Simulation summary

tin(II) fluoroborate (Sn(BF4)2) (C2/m), electron carriers; r²SCAN+SOC; (PF/τ)_max (300 K) 4.6 ×10¹⁰ W/(m K² s); (PF/τ)_max (600 K) 11 ×10¹⁰ W/(m K² s); (PF/τ)_max (900 K) 15 ×10¹⁰ W/(m K² s)
Bi2Sb2Te3Se3 (R3m); r²SCAN+rVV10; ΔE_hull 2 meV/atom; E_coh 2.92 eV/atom; D_calc 6.86 g/cm^3; formation energy per atom including spin-orbit coupling -0.241 eV/atom